Computed values

We ran harmonic transition-state theory on RPBE//rev-vdW-DF2 on the reaction Rh(C2H4)2(Cp)* → Rh(C2H4)(Cp)* + C2H4* on Rh(111) precovered with 1.3 (Cp) per nm² (1.57 nm² cell) (remark: any barrier to entering the layer is left out; may be too fast, as any rise to the separated fragments isn't counted) and found that its base-10 logarithm of the reaction probability per incident gas molecule at 300 °C, if not blocked by the layer is -15.6.